DFT results

When PdTl2F6 (Fm-3m) (uniaxial strain ∥ [110]: -0.75%) is calculated with DFT-r2SCAN, the lowest optical phonon frequency at Γ (imaginary shown as negative) is 43.97 1/cm, the orientationally averaged electronic relative permittivity εr,∞ is 2.986 and the zero-frequency electronic refractive index (directional average) is 1.728.
We ran AM05 on Cu2ZrSe3 (C2/m) (remark: doubtful: it includes the strain energy of another functional's geometry) and found that its formation energy is -0.7 eV/atom.